Computed values

Within G0W0 with spin-orbit coupling, Zn2SrAs2 (space group P-3m1) is found to have a computed band gap of 1.15 eV.
MgPbO3 (space group R-3) was studied in DFT-HSE06, where its computed band gap equals 2.40 eV.